DFT results

At the DFT-r2SCAN level, Gd2OS2 in P2_1/c shows a Bader volume averaged over Gd sites of 15.9 Å^3, a Bader volume averaged over O sites of 13.0 Å^3 and a Bader volume averaged over S sites of 27.6 Å^3.
According to DFT-r2SCAN, SrNi2As2 in I4/mmm has a Bader volume averaged over Sr sites of 18.4 Å^3, a Bader volume averaged over Ni sites of 13.5 Å^3 and a Bader volume averaged over As sites of 22.9 Å^3.
At the DFT-r2SCAN level, La5Au2Zn intermetallic in I4/mcm shows a Bader volume averaged over La sites of 27.2 Å^3, a Bader volume averaged over Au sites of 33.1 Å^3 and a Bader volume averaged over Zn sites of 33.5 Å^3.
According to DFT-r2SCAN, TiPd2Bi intermetallic in P4/mmm has a Bader volume averaged over Ti sites of 10.3 Å^3, a Bader volume averaged over Pd sites of 19.9 Å^3 and a Bader volume averaged over Bi sites of 23.4 Å^3.
At the r²SCAN+rVV10 level, the cesium copper iodide Cs3Cu2I5 in Pnma shows a Bader volume averaged over Cs sites of 40.0 Å^3, a Bader volume averaged over Cu sites of 16.0 Å^3 and a Bader volume averaged over I sites of 51.5 Å^3.
According to r²SCAN+U, NaFeGe2O6 pyroxene has a Bader volume averaged over Na sites of 8.3 Å^3, a Bader volume averaged over Fe sites of 7.7 Å^3, a Bader volume averaged over Ge sites of 7.5 Å^3 and a Bader volume averaged over O sites of 14.4 Å^3.
According to DFT-r2SCAN, the titanium iridium arsenide Ti6IrAs2 in P-62m has a Bader volume averaged over Ti sites of 11.8 Å^3, a Bader volume averaged over Ir sites of 27.1 Å^3 and a Bader volume averaged over As sites of 24.0 Å^3.
According to DFT-r2SCAN, Y3Mg2Rh3Zn intermetallic in Amm2 has a Bader volume averaged over Y sites of 16.1 Å^3, a Bader volume averaged over Mg sites of 7.2 Å^3, a Bader volume averaged over Rh sites of 33.0 Å^3 and a Bader volume averaged over Zn sites of 17.6 Å^3.